compound; symmetry; case; functional; electronic DOS in a window of about ±0.2 eV centered on the Fermi energy [states/eV per atom]
RhPt8; I4/mmm; uniaxial ε_[001] = +1.5%, ε⊥ = 0; HSEsol; 1.477